Simulation summary

DFT (PBEsol) run on BaSr2ZnTe4 (barium strontium zinc telluride) in P2/m finished: energy of formation = -1.2 eV/atom
rVV10 run on In2BNP2 in Cm (remark: doubtful: it includes the strain energy of another functional's geometry) finished: energy of formation = 0.0 eV/atom
optB88-vdW run on LiSn2I5 (lithium tin iodide) in C2 finished: energy of formation = -1.0 eV/atom
PET-MAD-S 1.6 (machine-learned potential) run on SrGaSi (strontium gallium silicide) in I4_1md finished: energy of formation = -0.5 eV/atom
SevenNet-0 (machine-learned potential) run on In4BiSb2Se in I-42m finished: energy of formation = -0.2 eV/atom
LDA+SOC run on MoSi2-type Ti2Zn in I4/mmm finished: energy of formation = -0.2 eV/atom
PET-OMat-S (machine-learned potential) run on K2Li4BiAs (potassium lithium bismuth arsenide) in Pmm2 finished: energy of formation = -0.5 eV/atom
DFT-LDA run on Ga8PAs3Sb4 in R3m (remark: doubtful: it includes the strain energy of another functional's geometry) finished: energy of formation = -0.2 eV/atom
HSE06 hybrid DFT run on BiSbOS2 in Ima2 (remark: doubtful: it includes the strain energy of another functional's geometry) finished: energy of formation = -0.5 eV/atom
r²SCAN+SOC run on Sc2TeS in R3m finished: energy of formation = -1.7 eV/atom
DFT (PBEsol) run on PdSiTe in F-43m finished: energy of formation = -0.1 eV/atom
mBEEF run on Mo2GaC (molybdenum gallium carbide) in P-6m2 finished: energy of formation = -0.1 eV/atom
WC run on Sr2AuP (strontium gold phosphide) in Fm-3m finished: energy of formation = -0.9 eV/atom
HSE06 hybrid DFT run on MgCd2CoO4 (magnesium cadmium cobalt oxide) in R3m (remark: not the ground state; doubtful: it includes the strain energy of another functional's geometry) finished: energy of formation = -1.5 eV/atom
SCAN+rVV10 run on Y-Cu-Sn compound YCuSn in P6_3mc finished: energy of formation = -0.8 eV/atom
optB86b-vdW run on InGaSSe2 in Cc (remark: doubtful: it includes the strain energy of another functional's geometry) finished: energy of formation = -0.5 eV/atom
r²SCAN+SOC run on Nb-Pt-Al compound Nb2PtAl3 in P3m1 finished: energy of formation = -0.3 eV/atom
DFT-LDA run on TlZnInI2Br4 in C2 finished: energy of formation = -1.0 eV/atom
rSCAN run on CuAgZnGeS4 in I-4 (remark: doubtful: it includes the strain energy of another functional's geometry) finished: energy of formation = -0.5 eV/atom
r2SCAN meta-GGA run on BaAuCdGe2 (barium gold cadmium germanide) in I-4m2 finished: energy of formation = -0.5 eV/atom
DFT (PBEsol) run on Zn2GeSiN4 in I-42m finished: energy of formation = -0.6 eV/atom
HSE06 hybrid DFT run on Ru-Pt-Ni compound Ru3PtNi2 in P3m1 (remark: doubtful: the cell isn't fully relaxed) finished: energy of formation = 0.0 eV/atom
PET-OMat-S (machine-learned potential) run on Cd2PbS3 (cadmium lead sulfide) in P6_3mc finished: energy of formation = -0.5 eV/atom
DFT (PBEsol) run on Rb4SSe in R-3m finished: energy of formation = -1.0 eV/atom
PET-OMat-S (machine-learned potential) run on CoAg2SnSe4 (cobalt silver tin selenide) in I-4 (remark: not the ground state) finished: energy of formation = -0.2 eV/atom
MS-B86bl run on TaTi5C6 (tantalum titanium carbide) in P-3m1 (remark: doubtful: it includes the strain energy of another functional's geometry) finished: energy of formation = -0.9 eV/atom
r2SCAN meta-GGA run on Ag4SrP2 (silver strontium phosphide) in R-3m finished: energy of formation = -0.3 eV/atom
HSE06 hybrid DFT run on InB2AlP4 in Pm finished: energy of formation = -0.1 eV/atom
MACE-MPA-0 (machine-learned potential) run on KBa2SbO in P4/mmm finished: energy of formation = -1.5 eV/atom
r²SCAN+rVV10 run on Ge4S3SeTe4 in P3m1 finished: energy of formation = 0.0 eV/atom
HSE06 hybrid DFT run on Sr-Mg-Zn-Cu compound Sr6Mg3ZnCu2 in Cmmm finished: energy of formation = 0.0 eV/atom
r2SCAN meta-GGA run on MgCdSn2P2As2 in P1 finished: energy of formation = -0.3 eV/atom